Simulation summary

crystal	functional	result
Im-3m V(100) on P4/nmm AgLaOS(001), fit 2	r2SCAN+rVV10	shortest film–substrate distance 2.66 Å; interface dipole potential 1.03 eV
tetragonal TiGa$_{3}$(001)/rock-salt HoN(100)	r2SCAN+rVV10	shortest film–substrate distance 1.94 Å; interface dipole potential 1.45 eV
Pm-3m NiAl(110) on Pm-3m RbMnF3(110)	r2SCAN+rVV10	shortest film–substrate distance 1.81 Å; interface dipole potential 0.977 eV
cubic FeNi$_{3}$(110)/trigonal SiO$_{2}$(10$\bar{1}$0)	r2SCAN+rVV10	shortest film–substrate distance 1.94 Å